First-principles data

We ran r²SCAN+rVV10 on hexagonal 2H-WSe2 (P63/mmc) with Se sites 1% occupied by S (3.2×10²⁰ dopants/cm³) (bulk layered crystal, periodic neutral dopants, undoped r2SCAN+rVV10 lattice, site symmetry 3m) (remark: not checked against measurements) and found that its avg. NN bond length at the S atom is 2.411 angstrom, its S off-center displacement is 0.17 angstrom and its mean radius R1 of the replaced atom's first coordination shell in the dopant-free host is 2.533 angstrom.